crystal  space group  functional  result
Y2Ni2GeSi  P-6m2  PET-OMat-S (machine-learned potential)  polycrystalline shear modulus in the Voigt-Reuss-Hill approximation 27.97 GPa; isotropic Young's modulus in the Voigt–Reuss–Hill (VRH) scheme 75.55 GPa; elastic constant C11 171.5 GPa; elastic constant C12 90.00 GPa; elastic constant C13 89.05 GPa; elastic constant C33 72.84 GPa
MgInGa₄Se₈  F4̄3m  MACE-MPA-0 (machine-learned potential)  polycrystalline shear modulus in the Voigt-Reuss-Hill approximation 12.69 GPa; isotropic Young's modulus in the Voigt–Reuss–Hill (VRH) scheme 35.47 GPa; elastic constant C11 61.05 GPa; elastic constant C12 55.88 GPa; elastic constant C44 31.02 GPa; ν_VRH 0.397
Zn₈S₃SeTe₄  P3m1  PET-OMat-S (machine-learned potential)  polycrystalline shear modulus in the Voigt-Reuss-Hill approximation 21.43 GPa; isotropic Young's modulus in the Voigt–Reuss–Hill (VRH) scheme 56.20 GPa; elastic constant C11 80.42 GPa; elastic constant C12 38.90 GPa; elastic constant C13 26.71 GPa; elastic constant C33 101.9 GPa
In₇As₂Sb₅  R3m  DFT-PBEsol  polycrystalline shear modulus in the Voigt-Reuss-Hill approximation 21.07 GPa; isotropic Young's modulus in the Voigt–Reuss–Hill (VRH) scheme 54.75 GPa; elastic constant C11 77.05 GPa; elastic constant C12 32.12 GPa; elastic constant C13 26.68 GPa; elastic constant C33 83.96 GPa
TiRuIrGa  F4̄3m  PET-OMAD-S (machine-learned potential)  polycrystalline shear modulus in the Voigt-Reuss-Hill approximation 115.0 GPa; isotropic Young's modulus in the Voigt–Reuss–Hill (VRH) scheme 295.0 GPa; elastic constant C11 368.2 GPa; elastic constant C12 155.3 GPa; elastic constant C44 121.1 GPa; ν_VRH 0.283
Lu₂AlInO₆  P2₁/c  DFT-PBEsol  polycrystalline shear modulus in the Voigt-Reuss-Hill approximation 80.60 GPa; isotropic Young's modulus in the Voigt–Reuss–Hill (VRH) scheme 211.3 GPa; ν_VRH 0.311; aggregate compressional wave velocity VP 5.796 km s⁻¹; transverse sound velocity vt of the polycrystalline aggregate 3.037 km s⁻¹
Cu₂AlGaCl₈  C2  DFT-PBEsol  polycrystalline shear modulus in the Voigt-Reuss-Hill approximation 6.38 GPa; isotropic Young's modulus in the Voigt–Reuss–Hill (VRH) scheme 14.97 GPa; highest Γ-point phonon frequency of the simulation cell 478.9 cm-1; E_mix (ref. CuGaCl₄ and CuAlCl₄, both I4̄) -0.039 meV atom⁻¹; ν_VRH 0.173; aggregate compressional wave velocity VP 2.394 km s⁻¹
ScIn4N5  I-4m2  DFT-PBEsol  polycrystalline shear modulus in the Voigt-Reuss-Hill approximation 49.13 GPa; isotropic Young's modulus in the Voigt–Reuss–Hill (VRH) scheme 131.7 GPa; elastic constant C11 228.2 GPa; elastic constant C12 69.60 GPa; elastic constant C13 119.2 GPa